Calculated properties

When Au$_{2}$CuSn [P4mm] is calculated with GGA-PBEsol, the a is 3.515 Å, the c is 5.593 Å, the ρ is 13.85 g/cc, the mean NN distance is 2.682 Å and the Cu–neighbour distance averaged over the 10 closest atoms is 2.824 Å.
When Ga$_{4}$Te$_{2}$SeS [P3m1] is calculated with GGA-PBEsol, the theoretical largest gap near E$_{F}$ is 0.252 eV and the theoretical energy gap between occupied and unoccupied states is 0.252 eV.